With r²SCAN+rVV10//rev-vdW-DF2, we obtain for the H-transfer step from adsorbed CHCHCHCHC to the Ru(10-11) surface, CHCHCHCHC* → CHCCHCHC* + H* (remark: the same calculation in rev-vdW-DF2 missed its lab check; the saddle is mainly another motion than the bond's breaking) a forward barrier Ea,fwd, referenced to the adsorbed reactant of 0.81 eV.

Calculations on a Si atom (in ClH2Si; bonded to 2 H and Cl, and to Ge of the surface) of reacted SiH2Cl2 (split into ClH2Si (on Ge) and Cl (on Ge)) on clean Ge(100)-p(2×2) surface with asymmetric dimers (at a coverage of 0.78/nm²) with r²SCAN+rVV10 (remark: other products may be lower) yield a Si-H bond distance of 1.48 angstrom, a Si-Cl bond distance of 2.08 angstrom, a r(Si_ads–Ge_surf) of 2.37 angstrom and a height relative to the topmost heavy atom of the surface before adsorption of 1.7 angstrom.

Calculations on the reaction Al(iPr-amd)(CH3)* → Al(iPr-amd)* + CH3* on Al/Ni-terminated NiAl(110) (iPr-amd: N,N'-diisopropylacetamidinate) with RPBE//rev-vdW-DF2 (remark: this method puts whole depositions too far uphill) yield a ΔEr (each adsorbed species calculated separately) of 0.05 eV.

With ωB97M-V//ωB97X-D3(BJ), we obtain for the gas-phase dissociative ionization e⁻ + GaH2(OEt) → GaH(OEt) + H⁺ + 2 e⁻ (remark: not checked against measurements) a reaction threshold energy from thermochemistry at 0 K of 16.81 eV.

With ωB97M-V//ωB97X-D3(BJ), we obtain for the gas-phase electron-impact dissociative ionization SiH2FBr + e⁻ → H⁺ + SiHFBr + 2e⁻ (remark: not checked against measurements) a reaction threshold energy from thermochemistry at 0 K of 17.41 eV.

Calculations on a surface Al atom (bonded to O and 3 N; 1.8 Å below the surface's top heavy atom; one of 12 alike) of AlN(0001), with OH on three in four of the top Al atoms and H2O on the rest with PBEsol ΔSCF on r²SCAN+rVV10 geometries (remark: its lab check passed, but had no case like this; the slab has an unscreened polarization field; the surface is metastable, as it has a lower form; its calibration, in a metal, may not carry over) yield an EB(Al 2p3/2) (E_vac = 0, calibrated to one experimental line) of 78.12 eV.

With harmonic transition-state theory on RPBE//rev-vdW-DF2, we obtain for the elementary step TiI* → Ti* + I* on the Al-terminated (110) surface of γ-phase TiAl (remark: may include the slab's own magnetism) a log10 of the forward rate constant in s⁻¹ at 200 °C of 3.1, a log10 of the forward rate constant in s⁻¹ at 300 °C of 4.7, a log10 of the forward rate constant in s⁻¹ at 400 °C of 5.8 and a log10 of the reverse rate constant in s⁻¹ at 300 °C, per site at unit coverages of 12.3.

Calculations on an O atom (in Cl3MoO; bonded to Mo) of the adsorbed product of the step O-H* + MoOCl4 → O-MoOCl3* + HCl on α-cristobalite SiO2(101) with 4.9 single silanols per nm² (coverage 0.61 per nm²) with PBEsol ΔSCF on r²SCAN+rVV10 geometries (remark: not checked against measurements; the product may have lower forms; less sure, as electrons probably drifted into a level that the hole pulls down) yield a chemical shift ΔEb of the oxygen 1s binding energy relative to oxygen bonded to molybdenum in MoOCl4 vapour of -0.72 eV.

With PBE0-D3(BJ)//ωB97X-D3(BJ), we obtain for gaseous FeF2(CO)3 (name: tricarbonyldifluoroiron) (remark: not checked against measurements) a vertical ionization potential of 8.97 eV and a vertical first electron affinity of 0.64 eV.

With r²SCAN+rVV10, we obtain for the reaction O-H* + SiPh(OMe)3 → O-SiPh(OMe)2* + MeOH (first ligand exchange) on m-HfO2(-111) surface with mixed hydroxylation, 2.3 bridging and 2.3 terminal OH per nm² (surface supercell of 1.31 nm²) (remark: not checked against measurements) a binding energy before reaction (negative if bound) of -2.35 eV, a ΔE_rxn from the separated reactants to the separated products of -2.06 eV, a reaction energy ΔE, separated reactants → adsorbed products (before desorption) of -3.27 eV and a desorption energy of the gas-phase product of 1.21 eV.

Calculations on the reactant complex of the gas-phase protolysis MoOCl4 + CH3CH(CH3)OH → MoO(CH3CH(CH3)O)Cl3 + HCl (2S+1 = 1) with PW6B95-D3(BJ)//ωB97X-D3(BJ) (remark: not checked against measurements) yield a relative enthalpy ΔH at 298 K (isolated reactants taken as zero) of -70.3 kJ/mol.

With rev-vdW-DF2, we obtain for an adsorbed Mo atom on C-covered Mo(110) (C coverage 7.1 nm⁻²) (A = 1.12 nm²) (remark: this method missed its lab check on clean surfaces; the surface itself rearranges; the layer rearranges into a lower form than its reference; the layer has a lower arrangement that the search missed; the search may have missed a lower arrangement of the layer; may include a further rebuilding of the surface) an E_f vs. bulk Mo of -0.32 eV and a change in adsorption energy relative to the clean surface (positive = weaker binding) of -1.44 eV.

With LAK on r²SCAN geometries, we obtain for an In atom (bonded to 5 O; to 6 O without the defect; 2.40 Å from the defect) at an O vacancy (charge +2; the missing O was bonded to 2 In, 1 Ga and 1 Zn; nearest metals In at 2.3 Å, Zn at 2.4 Å, In at 2.4 Å, Ga at 2.7 Å and Zn at 3.2 Å) in amorphous InGaZnO4 quenched at 3 K/ps (remark: such values missed their lab check, which had only other elements; a learned potential made the glass) a C_Q(¹¹⁵In) of -140 MHz.

With r²SCAN+SOC, we obtain for Ba5Sn3 (#140) (r2SCAN-relaxed structure) (remark: its Fermi surface is small, so slight doping could change this greatly) a product of bulk resistivity and electron mean free path for current along a, with constant mean free path of 144 ×10⁻¹⁶ Ω m², a (ρ₀λ)_c, constant mean free path of 390 ×10⁻¹⁶ Ω m² and a resistivity times electron mean free path (same λ for all states, from the directional mean of the conductivity) of 183 ×10⁻¹⁶ Ω m².

Calculations on the fluorine–neon neutral-atom pair in isolation (lowest electronic state found, head-on collision, vs. center-of-mass energy) with scalar-relativistic PBE0 (remark: not checked against measurements) yield a distance of closest approach at 1000 eV of 0.2946 angstrom and a distance of closest approach at 3000 eV of 0.166 angstrom.

Calculations on the surface reaction CO2_ads → CO_ads + O_ads on TiN(100), N/Ti termination with RPBE//rev-vdW-DF2 yield a forward barrier Ea,fwd, referenced to the adsorbed reactant of 0.30 eV and a transition-state energy referenced to the vapor-phase reactant of 0.26 eV.